Simulation summary

formula & symmetry & case & functional & remark & result \\
\hline
C & Fd-3m & Be on C's site next to N on C's site, in its lowest form at each charge & hybrid DFT (HSE06) & - & lowest principal value of the elastic dipole (positive if it expands the crystal) (charge 0) 3.7 eV; middle principal value of the elastic dipole (positive if it expands the crystal) (charge 0) 11.8 eV; highest principal value of the elastic dipole (positive if it expands the crystal) (charge 0) 12.5 eV \\
alpha-Al2O3 & R-3c & C on Al's site next to Zn on Al's site, in its lowest form at each charge & DFT (r2SCAN) & the supercell may bias an open shell's anisotropy; not checked against measurements & lowest principal value of the elastic dipole (positive if it expands the crystal) (charge +1, Fermi level at the valence band top) 2.8 eV; middle principal value of the elastic dipole (positive if it expands the crystal) (charge +1, Fermi level at the valence band top) 4.0 eV; highest principal value of the elastic dipole (positive if it expands the crystal) (charge +1, Fermi level at the valence band top) 22.5 eV \\
monoclinic hafnia & - & Nb dopant on a Hf site, ground-state configuration in each charge state & hybrid DFT (HSE06) & the supercell may bias an open shell's anisotropy; not checked against measurements & lowest principal value of the elastic dipole (positive if it expands the crystal) (charge 0) -4.3 eV; middle principal value of the elastic dipole (positive if it expands the crystal) (charge 0) -1.9 eV; highest principal value of the elastic dipole (positive if it expands the crystal) (charge 0) -0.7 eV \\
alpha-gallium(III) nitride & - & defect pair of H at an interstitial site and a Sn dopant on a Ga site, ground-state configuration in each charge state & DFT (r2SCAN) & the pair may not be bound; not checked against measurements & lowest principal value of the elastic dipole (positive if it expands the crystal) (charge +2, Fermi level at the valence band top) 10.8 eV; middle principal value of the elastic dipole (positive if it expands the crystal) (charge +2, Fermi level at the valence band top) 14.5 eV; highest principal value of the elastic dipole (positive if it expands the crystal) (charge +2, Fermi level at the valence band top) 18.6 eV \\
alpha-quartz SiO2 & P3221 & C on O's site next to interstitial Cu, in its lowest form at each charge & HSEsol & the supercell may bias an open shell's anisotropy; not checked against measurements & lowest principal value of the elastic dipole (positive if it expands the crystal) (charge 0) 2.1 eV; middle principal value of the elastic dipole (positive if it expands the crystal) (charge 0) 3.9 eV; highest principal value of the elastic dipole (positive if it expands the crystal) (charge 0) 9.3 eV \\
cubic yttria & Ia-3 & defect pair of an Y monovacancy and an In dopant on an Y site, at the global minimum of its migration energy profile & hybrid DFT (HSE06) & a rival form or path lies close; not checked against measurements & lowest principal value of the elastic dipole (positive if it expands the crystal) (charge -3, Fermi level at the valence band top) 5.2 eV; middle principal value of the elastic dipole (positive if it expands the crystal) (charge -3, Fermi level at the valence band top) 6.8 eV; highest principal value of the elastic dipole (positive if it expands the crystal) (charge -3, Fermi level at the valence band top) 16.0 eV \\
HfSiO4 & I41/amd & Al on Si's site next to a vacancy of O, in its lowest form at each charge & hybrid DFT (HSE06) & not checked against measurements & lowest principal value of the elastic dipole (positive if it expands the crystal) (charge +1, Fermi level at the valence band top) -2.5 eV; middle principal value of the elastic dipole (positive if it expands the crystal) (charge +1, Fermi level at the valence band top) 3.6 eV; highest principal value of the elastic dipole (positive if it expands the crystal) (charge +1, Fermi level at the valence band top) 14.1 eV \\
beta-gallium(III) oxide & C2/m & defect pair of a Zn dopant on a Ga site and a Zn dopant on a Ga site, ground-state configuration in each charge state & DD-r2SCAN & the supercell may bias an open shell's anisotropy; not checked against measurements & lowest principal value of the elastic dipole (positive if it expands the crystal) (charge -1, Fermi level at the valence band top) 6.7 eV; middle principal value of the elastic dipole (positive if it expands the crystal) (charge -1, Fermi level at the valence band top) 7.0 eV; highest principal value of the elastic dipole (positive if it expands the crystal) (charge -1, Fermi level at the valence band top) 9.7 eV \\
beta-silicon nitride & - & defect pair of a Ti dopant on a Si site and a B dopant on a Si site, ground-state configuration in each charge state & hybrid DFT (HSE06) & the pair may not be bound; the supercell may bias an open shell's anisotropy; not checked against measurements & lowest principal value of the elastic dipole (positive if it expands the crystal) (charge -2, Fermi level at the valence band top) -2.5 eV; middle principal value of the elastic dipole (positive if it expands the crystal) (charge -2, Fermi level at the valence band top) 6.1 eV; highest principal value of the elastic dipole (positive if it expands the crystal) (charge -2, Fermi level at the valence band top) 9.9 eV \\
monoclinic zirconium dioxide & - & Pd at an interstitial site, at the global minimum of its migration energy profile & DFT (PBEsol) & not checked against measurements & lowest principal value of the elastic dipole (positive if it expands the crystal) (charge +2, Fermi level at the valence band top) 5.3 eV; middle principal value of the elastic dipole (positive if it expands the crystal) (charge +2, Fermi level at the valence band top) 13.9 eV; highest principal value of the elastic dipole (positive if it expands the crystal) (charge +2, Fermi level at the valence band top) 14.0 eV \\
diamond-cubic Ge & Fd-3m & C on Ge's site next to a vacancy of Ge, in its lowest form at each charge & DFT (r2SCAN) & - & lowest principal value of the elastic dipole (positive if it expands the crystal) (charge -2, Fermi level at the valence band top) -21.7 eV; middle principal value of the elastic dipole (positive if it expands the crystal) (charge -2, Fermi level at the valence band top) -13.7 eV; highest principal value of the elastic dipole (positive if it expands the crystal) (charge -2, Fermi level at the valence band top) -7.3 eV \\